First-principles data

| crystal | space group | system | method | remark | result | observed |
|---|---|---|---|---|---|---|
| tetragonal Hg2PoTe | P4/mmm, tetragonal | - | MS-B86bl | - | DOS within ~0.2 eV of E_F 0.581 states/eV per atom; average v_F 8.426 10⁵ m/s | - |
| tetragonal CaVNO2 | I4/mcm, tetragonal | - | GAM | - | DOS within ~0.2 eV of E_F 0.185 states/eV per atom | - |
| rock-salt HgSe | Fm-3m | at 4.5 GPa | r2SCAN | - | DOS within ~0.2 eV of E_F 0.471 states/eV per atom; average v_F 6.638 10⁵ m/s | - |
| tetragonal TiNbN2 | P4/mmm, tetragonal | ε_biax = -1.6% in the (001) plane | LAK | - | DOS within ~0.2 eV of E_F 0.445 states/eV per atom; average v_F 7.944 10⁵ m/s | - |
| orthorhombic NbNiSi3 | Cmmm, orthorhombic | - | HISS | - | DOS within ~0.2 eV of E_F 0.380 states/eV per atom | - |
| hexagonal HfRuGe | P-6m2, hexagonal | using the NbRuGe cell parameters | LDA | - | DOS within ~0.2 eV of E_F 0.732 states/eV per atom; average v_F 4.488 10⁵ m/s | - |
| tetragonal CrCu5 | P4/mmm, tetragonal | - | mBEEF | not the ground state; doubtful | DOS within ~0.2 eV of E_F 0.535 states/eV per atom | - |
| cubic CoMn7 | Fm-3m, cubic | - | r2SCAN | not the ground state; doubtful | DOS within ~0.2 eV of E_F 1.313 states/eV per atom; isotropic shear modulus μ (Hill approximation) 143.1 GPa; Young's modulus E in the Hill approximation 371.8 GPa; second-order elastic constant C11 415.1 GPa; second-order elastic constant C12 255.5 GPa; second-order elastic constant C44 211.4 GPa | - |
| tetragonal BaGaSiF | P4/nmm, tetragonal | using the BaAlSiF cell parameters | r2SCAN | doubtful | DOS within ~0.2 eV of E_F 0.111 states/eV per atom | - |
| orthorhombic Hf2FeIr3 | Cmmm, orthorhombic | uniaxial ε_[001] = +1.5%, ε_⊥ = 0 | HSE06 | - | DOS within ~0.2 eV of E_F 0.338 states/eV per atom; DOS spin polarization near E_F -29.56 %; max. atomic spin moment m_s 3.167 Bohr magnetons | - |
| orthorhombic Cu2GeS3 | Imm2, orthorhombic | ε_biax = +3% in the (100) plane | PBEsol | - | DOS within ~0.2 eV of E_F 0.076 states/eV per atom; strain energy 13.31 meV atom⁻¹; avg. in-plane stress (+ = tension) 3.990 GPa | - |
| monoclinic Nb2CoNiSi4 | Pm, monoclinic | - | r2SCAN | - | DOS within ~0.2 eV of E_F 0.395 states/eV per atom | - |
| monoclinic Au3Ni4In2 | C2/m, monoclinic | ε_biax = +2% in the (001) plane | AM05 | - | DOS within ~0.2 eV of E_F 0.623 states/eV per atom | - |
| rhombohedral Pd3In4 | R-3m, rhombohedral | - | vdW-DF2 | - | DOS within ~0.2 eV of E_F 0.455 states/eV per atom | - |
| rhombohedral CoNi | R-3m, rhombohedral | pressure: 9 GPa | SCAN | - | DOS within ~0.2 eV of E_F 0.961 states/eV per atom; average v_F 3.940 10⁵ m/s; DOS spin polarization near E_F -72.69 %; max. atomic spin moment m_s 1.856 Bohr magnetons | CoNi (Fm-3m) at ambient pressure: ordered moment = 1.8 μB (for Co, neutron diffraction) |
| hexagonal Co5Al | P-62m, hexagonal | ε_biax = -2% in the (0001) plane | LDA | - | DOS within ~0.2 eV of E_F 1.350 states/eV per atom; DOS spin polarization near E_F -57.41 %; max. atomic spin moment m_s 1.296 Bohr magnetons; strain energy 14.42 meV atom⁻¹; avg. in-plane stress (+ = tension) -11.03 GPa | - |
| tetragonal YScSi | I4/mmm, tetragonal | - | r2SCAN | doubtful: the average over energy may be far from the value at the Fermi level itself, and can even change the other way | DOS within ~0.2 eV of E_F 1.098 states/eV per atom | - |
| orthorhombic MoPt2 | Immm, orthorhombic | ε_biax = -1% in the (010) plane | MS-PBEl | - | DOS within ~0.2 eV of E_F 0.569 states/eV per atom; average v_F 5.749 10⁵ m/s; strain energy 4.703 meV atom⁻¹; avg. in-plane stress (+ = tension) -5.070 GPa | - |
| Co3AgCu3 | Imm2 | - | LDA | - | DOS within ~0.2 eV of E_F 0.941 states/eV per atom; DOS spin polarization near E_F -62.78 %; max. atomic spin moment m_s 1.467 Bohr magnetons | - |
| Sr4Al5La | P4/mmm | on the lattice of Sr4Mg5La | PBEsol | doubtful | DOS within ~0.2 eV of E_F 0.680 states/eV per atom | - |
| tetragonal Cs2MoCl4IBr | I4mm, tetragonal | - | BEEF-vdW | - | DOS within ~0.2 eV of E_F 0.748 states/eV per atom; DOS spin polarization near E_F 100 %; max. atomic spin moment m_s 1.727 Bohr magnetons | - |
| monoclinic IrHgO4 | P2/m, monoclinic | - | HSE06 | doubtful: the run may have ended in a false, metastable or unconverged electronic or spin state | DOS within ~0.2 eV of E_F 0.362 states/eV per atom | - |
| Pt3AgCu4 | Pmm2 | -1% uniaxial strain along [010] | PBEsol | - | DOS within ~0.2 eV of E_F 0.495 states/eV per atom; strain energy 0.268 meV atom⁻¹; uniaxial stress (tension positive) -0.721 GPa | - |
| In2Te | Fmm2 | +3.6% shear strain between [100] and [010] | PBEsol | - | DOS within ~0.2 eV of E_F 0.377 states/eV per atom; average v_F 7.753 10⁵ m/s; strain energy 3.361 meV atom⁻¹; stress in shear 1.004 GPa | - |
| WRu4NiAl2 | R-3m | +2.4% biaxial strain in the (10-10) plane | HSE06 | - | DOS within ~0.2 eV of E_F 0.464 states/eV per atom; strain energy 22.68 meV atom⁻¹; avg. in-plane stress (+ = tension) 10.89 GPa | - |
| trigonal MgHg2S3 | P-3m1, trigonal | using the MgHg2Se3 cell parameters | PBEsol | doubtful: the average over energy may be far from the value at the Fermi level itself, and can even change the other way | DOS within ~0.2 eV of E_F 0.415 states/eV per atom | - |
| tetragonal SmZn2Ge2 | I4/mmm, tetragonal | - | PBEsol | - | DOS within ~0.2 eV of E_F 2.187 states/eV per atom; DOS spin polarization near E_F 80.64 %; max. atomic spin moment m_s 5.485 Bohr magnetons | - |
| cubic SrTaO3 | Pm-3m, cubic | using the SrVO3 cell parameters | r2SCAN | - | DOS within ~0.2 eV of E_F 0.184 states/eV per atom | - |
| VCr2CoRh4 | I4/mmm | at 6 GPa | PBEsol | doubtful | DOS within ~0.2 eV of E_F 1.103 states/eV per atom; DOS spin polarization near E_F 27.93 %; max. atomic spin moment m_s 1.287 Bohr magnetons | - |
| tetragonal YSc2Pd3 | P4/mmm, tetragonal | - | WC | - | DOS within ~0.2 eV of E_F 0.683 states/eV per atom | - |
| inverse Heusler Fe2CoSi | F-43m | +1% biaxial strain in the (001) plane | GAM | - | DOS within ~0.2 eV of E_F 0.695 states/eV per atom; average v_F 3.592 10⁵ m/s; DOS spin polarization near E_F -39.97 %; max. atomic spin moment m_s 2.809 Bohr magnetons; strain energy 1.530 meV atom⁻¹; avg. in-plane stress (+ = tension) 2.641 GPa | - |
| hexagonal W2Cu | P6_3/mmc, hexagonal | - | PBEsol | - | DOS within ~0.2 eV of E_F 0.588 states/eV per atom | - |